r2SCAN run on As2 Au1 Pd1 Sr1 (100) (P4/nmm, #129), film thickness 4.5 Å finished: mean NN distance = 2.633 Å, slab thickness d between the centres of the outermost atoms = 2.726 Å, smallest interatomic separation = 2.488 Å